When an O atom (bonded to 1 In, 1 Ga and 2 Zn at 1.90 to 2.22 Å) in amorphous indium gallium zinc oxide with an atomic ratio of In:Ga:Zn = 2:2:1 (no defects, quench #7) is calculated with HSE06 on r2SCAN geometries (remark: such values missed their lab check; a learned potential made the glass), the quadrupole coupling C_Q of ¹⁷O is 1.24 MHz.
We ran LAK on r2SCAN geometries on an O atom (bonded to 3 Ga at 1.82 to 1.91 Å) in amorphous Ga2O3 (a-Ga2O3) (no defects, quench #3) (remark: such values missed their lab check; a learned potential made the glass) and found that its quadrupole coupling C_Q of ¹⁷O is 3.45 MHz.
When an O atom (bonded to 2 In and 1 Ga at 1.86 to 2.16 Å) in a-InGaZnO4 at a low density of 5.24 g/cm³ (no defects, quench #7) is calculated with LAK on r2SCAN geometries (remark: such values missed their lab check; a learned potential made the glass), the quadrupole coupling C_Q of ¹⁷O is 5.32 MHz.
When an O atom (bonded to 3 In and 1 Zn at 1.96 to 2.47 Å) in amorphous In-Ga-Zn oxide (In:Ga:Zn = 3:1:2) (defect-free, quenched sample 7) is calculated with LAK on r2SCAN geometries (remark: such values missed their lab check; a learned potential made the glass), the quadrupole coupling C_Q of ¹⁷O is 3.23 MHz.
We ran DFT-r2SCAN on an O atom (of a hydroxyl; neighbours In at 2.11 Å (which has 5 O), In at 2.25 Å (5 O), In at 2.31 Å (6 O); H at 0.989 Å; 0.99 Å from the defect) at interstitial H (charge +1; as a hydroxyl; nearest metals In at 2.5 Å, In at 2.6 Å, Ga at 2.6 Å, In at 2.6 Å and In at 2.7 Å) in amorphous In-Ga mixed oxide with a molar In-to-Ga ratio of 2:1 (remark: such values missed their lab check; a learned potential made the glass) and found that its quadrupole coupling C_Q of ¹⁷O is -4.39 MHz and its field-gradient asymmetry η is 0.51.
When an O atom (bonded to 4 In at 2.07 to 2.63 Å) in amorphous In-Ga-Zn oxide (In:Ga:Zn = 2:1:1) (defect-free, quenched sample 5) is calculated with r2SCAN with semicore states (remark: such values missed their lab check; a learned potential made the glass), the quadrupole coupling C_Q of ¹⁷O is 2.56 MHz.
When an O atom (bonded to 4 In; 3.80 Å from the defect) (the lower in coupling of 2 such) at interstitial H (charge -1; as a hydroxyl; nearest metals In at 2.9 Å, In at 2.9 Å, In at 2.9 Å, In at 3.0 Å and In at 3.0 Å) in amorphous In2O3 is calculated with LAK on r2SCAN geometries (remark: such values missed their lab check; a learned potential made the glass; it may ionize in a larger cell; metals trap two of the electrons, and in HSE06 such forms are almost never as stable as charge +1; includes a lasting rearrangement of the glass), the quadrupole coupling C_Q of ¹⁷O is -2.12 MHz.
We ran LAK on r2SCAN geometries on an O atom (bonded to 2 In and 2 Zn; 3.81 Å from the defect) at an O vacancy holding two H (charge +2; as one H on metal and a hydroxyl; the missing O was bonded to 2 In and 2 Zn; nearest metals In at 2.2 Å, In at 2.6 Å, Zn at 2.7 Å, Zn at 3.0 Å and In at 3.8 Å) in amorphous indium gallium zinc oxide with an atomic ratio of In:Ga:Zn = 2:1:2 (remark: such values missed their lab check; a learned potential made the glass; the structure isn't a minimum in HSE06) and found that its quadrupole coupling C_Q of ¹⁷O is -1.12 MHz.
We ran HSE06 on r2SCAN geometries on an O atom (neighbours In at 2.17 Å (which has 6 O), In at 2.20 Å (6 O), In at 2.35 Å (6 O), In at 2.36 Å (5 O); 3.47 Å from the defect) at an O vacancy holding one H (charge -1; as H on metal; the missing O was bonded to 4 In; nearest metals In at 1.8 Å, In at 2.0 Å, In at 2.6 Å, In at 2.8 Å and In at 3.4 Å) in amorphous indium gallium zinc oxide with an atomic ratio of In:Ga:Zn = 4:1:1 (remark: such values missed their lab check; a learned potential made the glass; it may ionize in a larger cell; metals trap two of the electrons, and in HSE06 such forms are almost never as stable as charge +1) and found that its quadrupole coupling C_Q of ¹⁷O is 2.31 MHz and its field-gradient asymmetry η is 0.78.
When an O atom (bonded to 2 In and 1 Ga; 3.34 Å from the defect) at an O vacancy (charge 0; the missing O was bonded to 2 In and 2 Zn; nearest metals In at 1.4 Å, Zn at 1.8 Å, Zn at 2.6 Å, In at 2.6 Å and Zn at 3.1 Å) in amorphous In-Ga-Zn oxide (In:Ga:Zn = 5:1:3) is calculated with LAK on r2SCAN geometries (remark: such values missed their lab check; a learned potential made the glass), the quadrupole coupling C_Q of ¹⁷O is 5.45 MHz.
When an O atom (bonded to 1 In, 1 Ga and 2 Zn; 3.34 Å from the defect) at an O vacancy (charge 0; the missing O was bonded to 1 In, 1 Ga and 2 Zn; nearest metals Ga at 1.7 Å, In at 1.9 Å, Zn at 2.0 Å, Zn at 2.6 Å and Ga at 2.8 Å) in amorphous indium gallium zinc oxide with an atomic ratio of In:Ga:Zn = 2:1:3 is calculated with DFT-r2SCAN (remark: such values missed their lab check; a learned potential made the glass; it may ionize in a larger cell; the sign means little, as η is near 1), the quadrupole coupling C_Q of ¹⁷O is -3.51 MHz and the field-gradient asymmetry η is 0.94.
When an O atom (neighbours Ga at 1.80 Å (which has 4 O), Zn at 1.95 Å (5 O), Ga at 2.10 Å (6 O); 2.88 Å from the defect) at interstitial H (charge -1; as H on metal; nearest metals In at 1.9 Å, In at 2.0 Å, Ga at 2.8 Å, Ga at 3.0 Å and In at 3.5 Å) in amorphous indium gallium zinc oxide with an atomic ratio of In:Ga:Zn = 3:2:1 is calculated with DFT-r2SCAN (remark: such values missed their lab check; a learned potential made the glass; the structure isn't a minimum in HSE06; usually not the lowest form at this charge), the quadrupole coupling C_Q of ¹⁷O is -3.62 MHz and the field-gradient asymmetry η is 0.71.
When an O atom (bonded to 2 In and 1 Ga at 1.86 to 2.19 Å) in amorphous In-Ga-Zn oxide (In:Ga:Zn = 3:1:1) (defect-free, quenched sample 2) is calculated with DFT-r2SCAN (remark: such values missed their lab check; a learned potential made the glass), the quadrupole coupling C_Q of ¹⁷O is 4.79 MHz and the field-gradient asymmetry η is 0.25.
When an O atom (bonded to 3 Ga; 3.03 Å from the defect) at an O vacancy (charge 0; the missing O was bonded to 3 Ga; nearest metals Ga at 1.4 Å, Ga at 1.7 Å, Ga at 2.1 Å, Ga at 3.5 Å and Ga at 3.5 Å) in amorphous indium gallium zinc oxide with an atomic ratio of In:Ga:Zn = 1:3:2 is calculated with LAK on r2SCAN geometries (remark: such values missed their lab check; a learned potential made the glass), the quadrupole coupling C_Q of ¹⁷O is 3.69 MHz.
When an O atom (bonded to 3 Ga; to 4 Ga without the defect; 2.64 Å from the defect) at an O vacancy holding two H (charge +2; as one H on metal and a hydroxyl; the missing O was bonded to 3 Ga; nearest metals Ga at 1.8 Å, Ga at 2.4 Å, Ga at 2.8 Å, Ga at 2.9 Å and Ga at 3.1 Å) in amorphous indium gallium zinc oxide with an atomic ratio of In:Ga:Zn = 1:4:1 is calculated with LAK on r2SCAN geometries (remark: such values missed their lab check; a learned potential made the glass), the quadrupole coupling C_Q of ¹⁷O is -2.48 MHz.
When an O atom (bonded to 3 In; 2.97 Å from the defect) at interstitial H (charge -1; as a hydroxyl; nearest metals Zn at 2.3 Å, In at 2.6 Å, In at 2.8 Å, Zn at 2.9 Å and In at 2.9 Å) in amorphous indium gallium zinc oxide with an atomic ratio of In:Ga:Zn = 5:1:6 is calculated with LAK on r2SCAN geometries (remark: such values missed their lab check; a learned potential made the glass; it may ionize in a larger cell; metals trap two of the electrons, and in HSE06 such forms are almost never as stable as charge +1), the quadrupole coupling C_Q of ¹⁷O is 2.96 MHz.
When an O atom (bonded to 3 Ga at 1.83 to 1.99 Å) in amorphous In-Ga mixed oxide with a molar In-to-Ga ratio of 1:5 (no defects, quench #2) is calculated with DFT-r2SCAN (remark: such values missed their lab check; a learned potential made the glass), the quadrupole coupling C_Q of ¹⁷O is 4.44 MHz and the field-gradient asymmetry η is 0.54.
We ran LAK on r2SCAN geometries on an O atom (bonded to 5 Zn; 3.92 Å from the defect) at an O vacancy holding one H (charge +1; as H on metal; the missing O was bonded to 4 Zn; nearest metals Zn at 1.7 Å, Zn at 2.1 Å, Zn at 2.8 Å, Zn at 3.2 Å and Zn at 3.6 Å) in amorphous Ga-Zn mixed oxide with a molar Ga-to-Zn ratio of 1:5 (remark: such values missed their lab check; a learned potential made the glass; includes a lasting rearrangement of the glass; the sign means little, as η is near 1) and found that its quadrupole coupling C_Q of ¹⁷O is 1.54 MHz.
We ran LAK on r2SCAN geometries on an O atom (bonded to 3 In and 1 Zn; 2.80 Å from the defect) at an O vacancy holding two H (charge 0; as two H on metals; the missing O was bonded to 3 In; nearest metals In at 2.0 Å, In at 2.1 Å, In at 2.3 Å, In at 2.8 Å and In at 3.3 Å) in amorphous In-Zn mixed oxide with a molar In-to-Zn ratio of 5:1 (remark: such values missed their lab check; a learned potential made the glass; the sign means little, as η is near 1) and found that its quadrupole coupling C_Q of ¹⁷O is 2.86 MHz.
When an O atom (bonded to 1 In and 3 Zn; 3.53 Å from the defect) at an O vacancy holding two H (charge +2; as one H on metal and a hydroxyl; the missing O was bonded to 2 In and 2 Zn; nearest metals Zn at 1.8 Å, Zn at 2.3 Å, In at 2.5 Å, In at 2.6 Å and Zn at 2.8 Å) in amorphous In-Zn mixed oxide with a molar In-to-Zn ratio of 1:3 is calculated with HSE06 on r2SCAN geometries (remark: such values missed their lab check; a learned potential made the glass), the quadrupole coupling C_Q of ¹⁷O is -2.72 MHz.
We ran HSE06 on r2SCAN geometries on an O atom (neighbours Zn at 2.01 Å (which has 4 O), In at 2.11 Å (5 O), In at 2.11 Å (6 O); 2.48 Å from the defect) at an O vacancy holding one H (charge -1; as H on metal; the missing O was bonded to 3 In and 1 Zn; nearest metals Zn at 1.8 Å, In at 1.8 Å, In at 2.2 Å, Zn at 2.9 Å and In at 3.2 Å) in amorphous In-Zn oxide (In:Zn = 2:1) (remark: such values missed their lab check; a learned potential made the glass; it may ionize in a larger cell; metals trap two of the electrons, and in HSE06 such forms are almost never as stable as charge +1; the sign means little, as η is near 1) and found that its quadrupole coupling C_Q of ¹⁷O is -4.07 MHz and its field-gradient asymmetry η is 0.97.
When an O atom (of a hydroxyl; neighbours Zn at 1.99 Å (which has 4 O), In at 2.19 Å (4 O), In at 2.35 Å (6 O); H at 1.010 Å; 1.01 Å from the defect) at an O vacancy holding two H (charge +2; as one H on metal and a hydroxyl; the missing O was bonded to 2 In and 1 Zn; nearest metals Zn at 1.9 Å, In at 2.0 Å, In at 2.3 Å, In at 3.2 Å and In at 3.4 Å) in amorphous In-Zn mixed oxide with a molar In-to-Zn ratio of 1:1 is calculated with HSE06 on r2SCAN geometries (remark: such values missed their lab check; a learned potential made the glass), the quadrupole coupling C_Q of ¹⁷O is -4.04 MHz and the field-gradient asymmetry η is 0.52.
We ran LAK on r2SCAN geometries on an O atom (neighbours Zn at 2.02 Å (which has 4 O), Zn at 2.06 Å (4 O), Zn at 2.08 Å (4 O), In at 2.13 Å (5 O); 2.32 Å from the defect) at an O vacancy (charge +2; the missing O was bonded to 3 In and 2 Zn; nearest metals Zn at 2.2 Å, In at 2.4 Å, In at 2.4 Å, Zn at 2.4 Å and In at 2.6 Å) in amorphous In-Zn mixed oxide with a molar In-to-Zn ratio of 1:2 (remark: such values missed their lab check; a learned potential made the glass) and found that its quadrupole coupling C_Q of ¹⁷O is 3.28 MHz and its field-gradient asymmetry η is 0.58.
When an O atom (bonded to 2 In and 2 Zn at 1.98 to 2.19 Å) in amorphous In-Zn mixed oxide with a molar In-to-Zn ratio of 1:5 (no defects, quench #2) is calculated with r2SCAN with semicore states (remark: such values missed their lab check; a learned potential made the glass), the quadrupole coupling C_Q of ¹⁷O is -2.35 MHz.
When an O atom (bonded to 2 In and 2 Zn at 1.95 to 2.14 Å) in amorphous indium gallium zinc oxide with an atomic ratio of In:Ga:Zn = 1:1:2 (no defects, quench #1) is calculated with r2SCAN with semicore states (remark: such values missed their lab check; a learned potential made the glass), the quadrupole coupling C_Q of ¹⁷O is -1.89 MHz.
We ran HSE06 on r2SCAN geometries on an O atom (bonded to 1 In and 2 Ga; 3.11 Å from the defect) at interstitial H (charge -1; as a hydroxyl; nearest metals Ga at 2.5 Å, In at 2.6 Å, Ga at 2.8 Å, In at 3.2 Å and In at 3.3 Å) in amorphous In-Ga mixed oxide with a molar In-to-Ga ratio of 1:1 (remark: such values missed their lab check; a learned potential made the glass; metals trap two of the electrons, and in HSE06 such forms are almost never as stable as charge +1) and found that its quadrupole coupling C_Q of ¹⁷O is -4.43 MHz.
When an O atom (bonded to 3 In; 3.24 Å from the defect) at interstitial H (charge +1; as a hydroxyl; nearest metals In at 2.6 Å, In at 2.7 Å, In at 2.8 Å, Ga at 3.0 Å and In at 3.2 Å) in amorphous In-Ga-Zn oxide (In:Ga:Zn = 10:1:1) is calculated with DFT-r2SCAN (remark: such values missed their lab check; a learned potential made the glass), the quadrupole coupling C_Q of ¹⁷O is 6.26 MHz and the field-gradient asymmetry η is 0.31.
When an O atom (bonded to 1 Ga and 3 Zn at 1.87 to 2.11 Å) in amorphous indium gallium zinc oxide with an atomic ratio of In:Ga:Zn = 1:3:6 (no defects, quench #4) is calculated with DFT-r2SCAN (remark: such values missed their lab check; a learned potential made the glass), the quadrupole coupling C_Q of ¹⁷O is -3.26 MHz and the field-gradient asymmetry η is 0.43.
We ran DFT-r2SCAN on an O atom (bonded to 2 In and 2 Zn; 2.52 Å from the defect) at interstitial H (charge +1; as a hydroxyl; nearest metals Zn at 2.3 Å, Zn at 2.4 Å, Zn at 2.4 Å, In at 2.5 Å and Ga at 3.0 Å) in amorphous indium gallium zinc oxide with an atomic ratio of In:Ga:Zn = 4:2:3 (remark: such values missed their lab check; a learned potential made the glass) and found that its quadrupole coupling C_Q of ¹⁷O is 2.90 MHz and its field-gradient asymmetry η is 0.35.
We ran r2SCAN with semicore states on an O atom (bonded to 2 In and 2 Ga at 1.85 to 2.60 Å) in amorphous In-Ga oxide (In:Ga = 3:1) (defect-free, quenched sample 4) (remark: such values missed their lab check; a learned potential made the glass) and found that its quadrupole coupling C_Q of ¹⁷O is 2.83 MHz.